DFT results

Within r²SCAN + spin-orbit coupling, C24H36N2O4S2 [P-1] is found to have a valence spin splitting of 0.00 meV, a valence spin splitting coefficient α of 0.00 eV Å, a conduction spin splitting of 0.00 meV and a conduction spin splitting coefficient α of 0.00 eV Å.
Sb3AsSe6 [P2_1/m] was studied in r²SCAN + spin-orbit coupling, where its valence spin splitting equals 0.00 meV, its valence spin splitting coefficient α equals 0.00 eV Å, its conduction spin splitting equals 0.00 meV and its conduction spin splitting coefficient α equals 0.00 eV Å.
Within r²SCAN + spin-orbit coupling, indium monosulfide (InS) [Immm] is found to have a valence spin splitting of 0.00 meV, a valence spin splitting coefficient α of 0.00 eV Å, a conduction spin splitting of 0.00 meV and a conduction spin splitting coefficient α of 0.00 eV Å.
KLiThS3 [Cmcm] was studied in r²SCAN + spin-orbit coupling, where its valence spin splitting equals 0.00 meV, its valence spin splitting coefficient α equals 0.00 eV Å, its conduction spin splitting equals 0.00 meV and its conduction spin splitting coefficient α equals 0.00 eV Å.